DFT results

gas-phase ion-pair formation e⁻ + SnH2(NHMe2) → SnH2⁻ + HNMe2⁺ + e⁻ by ωB97M-V//ωB97X-D3(BJ) (remark: not checked against measurements) -> thermochemical threshold energy at 0 K 8.08 eV
gas-phase dissociative electron attachment e⁻ + Se(vinyl) → Se + C2H3⁻ by CCSD(T)//ωB97X-D3(BJ) (remark: not checked against measurements) -> thermochemical threshold energy at 0 K 2.46 eV
dissociation of an isolated AlCl(SH) molecule into Al(SH) and Cl⁻ upon capture of a free electron by r²SCAN-D4//ωB97X-D3(BJ) (remark: not checked against measurements) -> thermochemical threshold energy at 0 K 0.07 eV
the gas-phase dissociative ionization e⁻ + SnCl3(OH) → SnCl3 + OH⁺ + 2 e⁻ by B2GP-PLYP-D3(BJ)//ωB97X-D3(BJ) (remark: not checked against measurements) -> thermochemical threshold energy at 0 K 16.50 eV
gas-phase dissociative electron attachment e⁻ + Si(OH)(OEt) → Si(OEt) + OH⁻ by CCSD(T)//ωB97X-D3(BJ) (remark: not checked against measurements) -> thermochemical threshold energy at 0 K 3.55 eV
the gas-phase dissociative ionization e⁻ + TeO2F2 → TeO2F + F⁺ + 2 e⁻ by PBE0-D3(BJ)//ωB97X-D3(BJ) (remark: not checked against measurements) -> thermochemical threshold energy at 0 K 20.67 eV
gas-phase EI fragmentation ReH4 + e⁻ → [ReH3]⁺ + H + 2e⁻ by ωB97M-V//ωB97X-D3(BJ) (remark: not checked against measurements) -> thermochemical threshold energy at 0 K 10.55 eV
gas-phase EI fragmentation SiH3O + e⁻ → [SiH3]⁺ + O + 2e⁻, parent molecule: siloxy radical by r²SCAN-D4//ωB97X-D3(BJ) (remark: not checked against measurements) -> thermochemical threshold energy at 0 K 12.95 eV
reaction Nb(NH2)3(g) + e⁻ → Nb(NH2)2(g) + NH2⁺(g) + 2e⁻ by ωB97M-V//ωB97X-D3(BJ) (remark: not checked against measurements) -> thermochemical threshold energy at 0 K 15.02 eV
the gas-phase dissociative ionization e⁻ + SiCl(OMe) → Si(OMe) + Cl⁺ + 2 e⁻ by ωB97M-V//ωB97X-D3(BJ) (remark: not checked against measurements) -> thermochemical threshold energy at 0 K 17.74 eV
gas-phase ion-pair formation e⁻ + 4-ClC6H4NH2 → C6H5ClN⁺ (SMILES [NH]c1ccc(Cl)cc1) + H⁻ + e⁻, parent molecule: 4-chloroaniline by CCSD(T)//ωB97X-D3(BJ) (remark: not checked against measurements) -> thermochemical threshold energy at 0 K 10.99 eV
gas-phase dissociative attachment (e + WO2(OH)2 → OH + WO2(OH)⁻) by PBE0-D3(BJ)//ωB97X-D3(BJ) (remark: not checked against measurements) -> thermochemical threshold energy at 0 K 3.01 eV
gas-phase dissociative ionization e⁻ + ZnMe(iPr) → ZnMe + iPr⁺ + 2 e⁻ by r²SCAN-D4//ωB97X-D3(BJ) (remark: not checked against measurements) -> thermochemical threshold energy at 0 K 9.83 eV
reaction GeCl2(C2H4)(g) + e⁻ → GeCl(C2H4)⁺(g) + Cl⁻(g) + e⁻ by CCSD(T)//ωB97X-D3(BJ) (remark: not checked against measurements) -> thermochemical threshold energy at 0 K 7.19 eV
dissociative electron ionisation of an isolated Si(SiCl3)Cl2 molecule giving neutral Si(SiCl3)Cl, Cl⁺ and 2 outgoing electrons by CCSD(T)//ωB97X-D3(BJ) (remark: not checked against measurements) -> thermochemical threshold energy at 0 K 16.28 eV
gas-phase dissociative electron attachment e⁻ + In(NMe2)3 → In(NMe2)2⁻ + NMe2 by B2GP-PLYP-D3(BJ)//ωB97X-D3(BJ) (remark: not checked against measurements) -> thermochemical threshold energy at 0 K 0.34 eV